First-principles data

compound, space group, theory, static dielectric constant
K4Ta4Si3O18, P-43m, r2SCAN, 17.0
LiBF4, I-4, r2SCAN, 2.7
NbP5O15, P1, r2SCAN, 7.8
BaZnO2, P3121, r2SCAN+rVV10, 13.1
Na2Ge3P3, C2/m, r2SCAN+rVV10, 12.0
CaLaNSe, R3m, r2SCAN, 23.0
CsNaAc2O4, R3m, r2SCAN, 16.2
SrMg2Se3, Cmc21, r2SCAN, 7.8